1. a-MoO₃ with 4.1 OH/nm² (Mo native oxide model), reaction O-H* + MoO2Cl2 → O-MoO2Cl* + HCl at a full inhibitor layer of ethanol (bound by EtOH + OH* → C2H5O* + H2O; 3.4 per nm²), less one molecule per cell,, cell footprint 1.46 nm²: optB88-vdW//r²SCAN+rVV10 (remark: not checked against measurements; a structure isn't fully relaxed; one patch of a glass that a learned potential made) reaction energy (from the separated reactants to the separated products) -0.20 eV
2. amorphous HfO2 with 6.7 OH per nm², reaction [C6H5FN]* + HfCl4 → Cl* + [C6H5FN]HfCl3 at a full inhibitor layer of FC6H4NH2 (bound by FC6H4NH2 + OH* → C6H5NF* + H2O; 3.3 per nm²), less one molecule per cell,, 1.19 nm² cell: r²SCAN+rVV10 (remark: not checked against measurements; in the adsorbed product the ligand only bridges to the surface; one patch of a glass that a learned potential made) reaction energy (from the separated reactants to the adsorbed products) -1.55 eV
3. bare TiN(100), reaction Mo(cht)(CO)3 → C10H7MoO3* + H* (by C-H scission, on the surface's metal atoms; Mo(cht)(CO)3 = tricarbonyl(cycloheptatriene)molybdenum) at a full inhibitor layer of acetylacetone (enol) (bound by Hacac → C5H7O2* + ½ H2; 3.4 per nm²), 1.78 nm² cell: rev-vdW-DF2//r²SCAN+rVV10 (remark: not checked against measurements; from a constrained structure, not a true saddle; its electronic state is in doubt) activation barrier (from the adsorbed state) 5.11 eV
4. bare Mo(110), reaction [C4H9S]* + Si(NCO)4 → NCO* + [C4H9S]Si(NCO)3 at a full inhibitor layer of butanethiol (bound by BuSH → C4H9S* + ½ H2; 5.9 per nm²), 1.54 nm² cell: r²SCAN+rVV10 reacting Si-S distance at the transition state 2.87 Å, reacting Si-N distance at the transition state 1.80 Å, reacting N-Mo distance at the transition state 2.16 Å